DFT results

Crystal; Symmetry; Case; Theory; Result
Ba2SrRuS6; I4/m; -; MACE-MPA-0 (machine-learned potential); "G_VRH 9.89 GPa; Hill Young's modulus E_H 28.11 GPa; C11 74.17 GPa; C12 73.27 GPa; C13 31.75 GPa; C33 109.3 GPa"
Pt2GaSi; P21/m; -; MACE-MPA-0 (machine-learned potential); "G_VRH 58.55 GPa; Hill Young's modulus E_H 155.2 GPa; isotropic Poisson ratio (VRH) 0.326; polycrystalline longitudinal sound velocity 4.206 km/s; shear sound speed (polycrystalline) 2.139 km/s; θ_D from elastic constants 284.2 K"
niobium monoselenide (NbSe); Cmcm; -; MACE-MPA-0 (machine-learned potential); "G_VRH 84.96 GPa; Hill Young's modulus E_H 217.5 GPa; C11 240.2 GPa; C12 103.4 GPa; C13 134.7 GPa; C33 271.6 GPa"
rocksalt aluminum phosphide; -; -; MACE-MPA-0 (machine-learned potential); "G_VRH 51.36 GPa; Hill Young's modulus E_H 130.8 GPa; C11 175.5 GPa; C12 56.90 GPa; C44 46.65 GPa; isotropic Poisson ratio (VRH) 0.274"
TiTa4Re5; P4/mmm; lattice parameters set to TiTa4Mn5 values; PET-OMat-S (machine-learned potential); "G_VRH 193.6 GPa; Hill Young's modulus E_H 510.4 GPa; C11 731.2 GPa; C12 333.2 GPa; C13 333.7 GPa; C33 739.6 GPa"
BaSiV2O8; P-3m1; -; CHGNet 0.3.0 (machine-learned potential); "G_VRH 27.81 GPa; Hill Young's modulus E_H 74.07 GPa; C11 157.9 GPa; C12 94.29 GPa; C13 39.31 GPa; C33 75.55 GPa"
ZrAgPb; I4/mmm; -; MACE-MPA-0 (machine-learned potential); "G_VRH 30.99 GPa; Hill Young's modulus E_H 83.79 GPa; C11 130.1 GPa; C12 93.03 GPa; C13 60.78 GPa; C33 158.3 GPa"
ZnZrPd2; P63/mmc; -; PET-OMAD-S (machine-learned potential); "G_VRH 41.89 GPa; Hill Young's modulus E_H 114.5 GPa; C11 206.7 GPa; C12 120.0 GPa; C13 98.77 GPa; C33 240.6 GPa"
Sn5Ge6C; Pm; -; PET-OMAD-S (machine-learned potential); "G_VRH 23.80 GPa; Hill Young's modulus E_H 62.52 GPa; isotropic Poisson ratio (VRH) 0.313; empirical-model Hv 3.594 GPa; polycrystalline longitudinal sound velocity 3.894 km/s; shear sound speed (polycrystalline) 2.031 km/s"
α-oxygen; -; initialized in the C2/m phase; BEEF-vdW; "G_VRH 1.89 GPa; Hill Young's modulus E_H 5.24 GPa; maximum local spin moment 0.820 Bohr magnetons; isotropic Poisson ratio (VRH) 0.388"
RuGaO4; P21/c; -; MACE-MPA-0 (machine-learned potential); "G_VRH 68.99 GPa; Hill Young's modulus E_H 182.9 GPa; isotropic Poisson ratio (VRH) 0.326; polycrystalline longitudinal sound velocity 6.642 km/s; shear sound speed (polycrystalline) 3.377 km/s; θ_D from elastic constants 510.7 K"
LiBa4TaNb2O12; I4/mmm; -; MACE-MPA-0 (machine-learned potential); "G_VRH 70.77 GPa; Hill Young's modulus E_H 176.2 GPa; C11 201.9 GPa; C12 74.66 GPa; C13 72.92 GPa; C33 192.1 GPa"